Simulation summary

| formula | symmetry | method | bulk modulus [GPa] |
|---|---|---|---|
| PbGaLaCa | #38 | DFT-r2SCAN | 48 |